First-principles data

At the HSE06 ΔSCF on r2SCAN+rVV10 geometries level, an F atom (bonded to Mo, and to Hf of the surface; one of 2 alike) of intact adsorbed MoF6 on clean monoclinic HfO2(001) surface (surface concentration Γ = 0.95 nm⁻²) (remark: its lab check passed, but had no case like this; the surface is metastable, as it has a lower form; partly dissociated, with a bond stretched by over 18%; at best metastable, as a reacted form is lower; a bond of the surface opens) shows a core-level F 1s binding energy (from the vacuum level of the adsorbate-free surface, calibrated to one measured line) of 690.98 eV.